Calculated properties

When a P$_\text{Ge}$ center in Ge$_{4}$Se$_{3}$S (P-1) (ordered alloy, Wyckoff position 2i with 1 S and 2 Se neighbors at an average distance of 2.53 Å) is calculated with HSE06, the shortest P–S separation, defect charge +1 is 2.14 angstrom, the P displacement from the ideal lattice site, charge state +1 is 0.37 angstrom, the shortest P–Se separation, defect charge -1 is 2.30 angstrom and the P displacement from the ideal lattice site, charge state -1 is 0.83 angstrom.

When a P$_\text{i}$ center in B1 lead(II) sulfide is calculated with HSE06, the shortest P–S separation, defect charge +3 is 2.07 angstrom and the shortest P–S separation, defect charge -1 is 2.06 angstrom.